DFT results

At the r²SCAN+rVV10 level, NaBr(100)/CsS(101), fit 3 shows a work of separation of 0.181 J m⁻², a shortest nearest-neighbour distance across the interface of 2.88 Å and an interface dipole of 0.983 eV.

According to r²SCAN, the Tb/GaP(110) interface has a specific interfacial energy of -2.93 J m⁻².

According to r²SCAN, a (103) slab of Hf<sub>4</sub>Ga<sub>2</sub>N in P4/mmm has a work function φ of 4.35 eV.

At the r²SCAN+rVV10 with HSE06 band edges level, Sb<sub>2</sub>Te<sub>3</sub>(0001) grown on OsSb<sub>2</sub>(010) shows a valence band offset of Sb<sub>2</sub>Te<sub>3</sub> with respect to OsSb<sub>2</sub> of 0.609 eV and a conduction band offset of Sb<sub>2</sub>Te<sub>3</sub> with respect to OsSb<sub>2</sub> of -0.0638 eV.

At the r²SCAN+rVV10 level, SnO<sub>2</sub>(110)/GaP(110) shows a work of separation of 1.44 J m⁻², a shortest nearest-neighbour distance across the interface of 1.67 Å and an interface dipole of 1.03 eV.

At the r²SCAN+rVV10 level, Cd28O5S23 in P-4m2 shows a B<sub>0</sub> of 69 GPa.

At the HSE06 + SOC level, the InAs<sub>0.4375</sub>P<sub>0.5625</sub>/In<sub>0.5</sub>Al<sub>0.5</sub>As heterojunction, (001) orientation, at the in-plane lattice constant of InP shows a conduction band offset of In<sub>0.5</sub>Al<sub>0.5</sub>As with respect to InAs<sub>0.4375</sub>P<sub>0.5625</sub> of 0.431 eV, a valence band offset of InAs<sub>0.4375</sub>P<sub>0.5625</sub> with respect to In<sub>0.5</sub>Al<sub>0.5</sub>As of 0.102 eV, a calculated band gap of InAs<sub>0.4375</sub>P<sub>0.5625</sub> of 0.896 eV and a calculated band gap of In<sub>0.5</sub>Al<sub>0.5</sub>As of 1.43 eV.

At the HSE06 + SOC level, GaAs0.75Sb0.25/In0.75Ga0.25As on In0.375Al0.625As(001) shows a conduction band offset of In<sub>0.75</sub>Ga<sub>0.25</sub>As with respect to GaAs<sub>0.75</sub>Sb<sub>0.25</sub> of -0.429 eV, a valence band offset of GaAs<sub>0.75</sub>Sb<sub>0.25</sub> with respect to In<sub>0.75</sub>Ga<sub>0.25</sub>As of 0.148 eV, a calculated band gap of GaAs<sub>0.75</sub>Sb<sub>0.25</sub> of 0.742 eV and a calculated band gap of In<sub>0.75</sub>Ga<sub>0.25</sub>As of 0.460 eV.

According to r²SCAN with hybrid band edges, the Ba<sub>2</sub>La<sub>2</sub>O<sub>5</sub>/4H-SiC heterojunction (remark: a learned potential made the glass; this method failed a lab check: barrier for electrons) has a conduction band offset of Ba<sub>2</sub>La<sub>2</sub>O<sub>5</sub> with respect to 4H-SiC of -0.330 eV.

At the r²SCAN+rVV10 level, Fm-3m Cu(100) on I4/mcm CuAl2(110) shows a work of separation of 3.08 J m⁻², a shortest nearest-neighbour distance across the interface of 2.38 Å and a work function of Cu minus that of CuAl<sub>2</sub> of 0.144 eV.

According to r²SCAN+rVV10, Cu(111)/Ge(111), fit 2 (remark: this method failed a lab check: work of separation) has a work of separation of 2.44 J m⁻².

According to r²SCAN+rVV10 with HSE06 band edges, hexagonal GaN(10-10) grown on ZnGeN<sub>2</sub>(100) has a valence band offset of GaN with respect to ZnGeN<sub>2</sub> of 0.0851 eV and a conduction band offset of GaN with respect to ZnGeN<sub>2</sub> of 0.0201 eV. Experiment gives the interface of GaN with ZnGeN2 a valence band offset of 1.55 eV (ZnGeN2's edge is the higher, film, average of Zn 3d and Ge 3d results, XPS).

According to r²SCAN+rVV10, Cr(110) on Mg2SiO4(100) (olivine structure) (remark: this method failed a lab check: a work of adhesion's change between two substrates) has a work of separation of 1.22 J m⁻², a metal–substrate work of adhesion W<sub>a</sub> (not exceeding 2σ_metal) of 1.22 J m⁻² and a wetting angle θ of 128 °.

According to PBEsol, TaWCo<sub>6</sub> in P-6m2 has a B<sub>0</sub> of 296 GPa.

According to r²SCAN+rVV10 with HSE06 band edges, BeS(110) grown on ZnAl<sub>2</sub>S<sub>4</sub>(110) has a valence band offset of BeS with respect to ZnAl<sub>2</sub>S<sub>4</sub> of 0.375 eV and a conduction band offset of BeS with respect to ZnAl<sub>2</sub>S<sub>4</sub> of 1.04 eV.

At the r²SCAN+rVV10 with HSE06 band edges level, AgCl(100) grown on NdS<sub>2</sub>(100) (remark: 4f levels left out) shows a valence band offset of AgCl with respect to NdS<sub>2</sub> of -0.696 eV and a conduction band offset of AgCl with respect to NdS<sub>2</sub> of 0.646 eV.

At the r²SCAN+rVV10 level, MoO<sub>3</sub>(100)/rhombohedral Al<sub>2</sub>O<sub>3</sub>(11-23) shows a work of separation of 0.797 J m⁻², a shortest nearest-neighbour distance across the interface of 1.83 Å and an interface dipole of 0.586 eV.

At the r²SCAN+rVV10 level, SnWO<sub>4</sub>(010)/GaP(110) shows a work of separation of 0.411 J m⁻², a shortest nearest-neighbour distance across the interface of 2.92 Å and an interface dipole of -0.620 eV.

According to r²SCAN+rVV10, Zn(0001) on Al2O3(0001) (corundum structure) has an equilibrium interfacial distance d<sub>0</sub> of 2.28 Å.

According to r²SCAN+rVV10 with HSE06 band edges, Ta(110) on top of brookite-type TiO<sub>2</sub>(110) has an n-type SBH of 0.267 eV.

At the r²SCAN level, Mn<sub>3</sub>Fe<sub>3</sub>Co<sub>2</sub>Ni<sub>4</sub> in P4/mmm shows a ΔE<sub>f</sub> of -0.21 eV per atom.

At the r²SCAN+rVV10 with HSE06 band edges level, trigonal La<sub>2</sub>O<sub>3</sub>(0001) with an Al(100) overlayer, fit 2 (remark: this method failed a lab check: a barrier's change between two metals on one substrate) shows an n-type SBH of 1.48 eV and a p-type SBH of 3.79 eV.

At the r²SCAN+rVV10 level, CdTe(100)/monoclinic ZrO<sub>2</sub>(11-1) shows a work of separation of 0.452 J m⁻², a shortest nearest-neighbour distance across the interface of 2.32 Å and an interface dipole of 0.684 eV.

At the r²SCAN+rVV10 level, CdCl<sub>2</sub>(0001)/K<sub>2</sub>S<sub>3</sub>(100) shows a work of separation of 0.118 J m⁻², a shortest nearest-neighbour distance across the interface of 3.27 Å and an interface dipole of -0.0744 eV.

According to r²SCAN, Ca<sub>3</sub>MgHf<sub>3</sub>ZrO<sub>12</sub> in P4<sub>1</sub> has an in-plane strain for the best match to the Ge(001) substrate without symmetry breaking of 0.9 %, a minimal coincident interface area (MCIA) with Ge(001) at 2% tolerance of 64 Å², a misfit strain for the best simple symmetry-preserving match to Ge(001) of 0.9 % and a lattice mismatch strain with Ge(001) at the best simple match of 0.9 %.

According to G0W0 from r²SCAN (with r²SCAN's spin-orbit coupling added), Ba<sub>6</sub>Y<sub>2</sub>Ti<sub>4</sub>O<sub>17</sub> in P6<sub>3</sub>/mmc has a calculated direct QP gap (G₀W₀+SOC) of 4.86 eV and a lowest direct bandgap relative to the fundamental bandgap (one-shot GW with spin-orbit interaction) of 0.00 eV.

According to r²SCAN+rVV10, CuCl(110)/Si(110) has a work of separation of 1.42 J m⁻², a shortest nearest-neighbour distance across the interface of 2.20 Å and an interface dipole of -0.158 eV.

At the r²SCAN level, the (013) surface of NbV2W7 in P2/m shows a work function φ of 4.44 eV.

According to HSE06 with r²SCAN's spin-orbit shift, a MgPSe<sub>3</sub>/PtO<sub>2</sub> van der Waals heterostructure has a calculated band gap of PtO<sub>2</sub> of 3.43 eV and a calculated band gap of MgPSe<sub>3</sub> of 3.04 eV.

At the r²SCAN+rVV10 with HSE06 band edges level, V(110) on top of CaZrO<sub>3</sub>(001) shows an n-type SBH of 0.831 eV.

At the r²SCAN+rVV10 level, CdBr<sub>2</sub>(0001) [4H polytype]/La<sub>2</sub>O<sub>2</sub>Se(0001) shows a work of separation of 0.331 J m⁻², a shortest nearest-neighbour distance across the interface of 3.42 Å and an interface dipole of -0.353 eV.

According to r²SCAN+rVV10, Pnma Ni2Si(001) on F-43m AlSb(110) has a shortest nearest-neighbour distance across the interface of 2.39 Å and an interface dipole of 0.138 eV.